Crystal & Space group & Method & Result \\
\hline
Cs2HfO2(O2) & C2/c & the study of doping limits (r²SCAN, against HSE06's band edges) & p-type doping limit above the VBM 0.27 eV \\
orthorhombic Cs$_2$MgSe$_2$ & Ibam, no. 72 & the study of doping limits (r²SCAN+rVV10, against HSE06's band edges) & p-type doping limit above the VBM -0.09 eV; n-type dopability limit below the conduction-band minimum (CBM) -0.06 eV \\
Cs2Pd3Se4 & Fmmm & the study of doping limits (r²SCAN, against HSE06's band edges) & p-type doping limit above the VBM -0.86 eV; n-type dopability limit below the conduction-band minimum (CBM) -0.28 eV \\
Mg2SnGeN4 & Pc & the study of doping limits (r²SCAN, against HSE06's band edges) & p-type doping limit above the VBM 1.18 eV; n-type dopability limit below the conduction-band minimum (CBM) 0.16 eV \\
tetragonal TbBiCu$_2$O$_2$S$_2$ & P4mm, no. 99 & the study of doping limits (r²SCAN, against HSE06's band edges) & p-type doping limit above the VBM -0.18 eV; n-type dopability limit below the conduction-band minimum (CBM) 0.80 eV \\
anatase-type SnO2 & I41/amd & the study of doping limits (r²SCAN, against HSE06's band edges) & p-type doping limit above the VBM 1.21 eV; n-type dopability limit below the conduction-band minimum (CBM) -2.14 eV \\
Ruddlesden-Popper Ba$_2$SnO$_4$ & - & the study of doping limits (r²SCAN, against HSE06's band edges) & p-type doping limit above the VBM 0.81 eV; n-type dopability limit below the conduction-band minimum (CBM) 0.05 eV \\
LuZnAsO & R-3m & the study of doping limits (r²SCAN+rVV10, against HSE06's band edges) & p-type doping limit above the VBM -1.03 eV; n-type dopability limit below the conduction-band minimum (CBM) 0.49 eV \\